First-principles data

| Crystal | Space group | System | Method | Result |
|---|---|---|---|---|
| Nb6FeBi2 | #189 | - | hybrid DFT (HSE06) | formation energy 0.20 eV/atom |
| Cs2Rb2HgSb2 | #166 | -2% biaxial strain in the (0001) plane | RS-DDH | computed VBM–CBM gap 1.62 eV |
| MgTiAg4 | #65 | -1.5% uniaxial strain along [100] | DFT-PBEsol | volume per atom 16.6 Å³/atom |
| LaSnHfAs3 | #11 | - | PET-MAD-S 1.6 (machine-learned potential) | volume per atom 24.3 Å³/atom |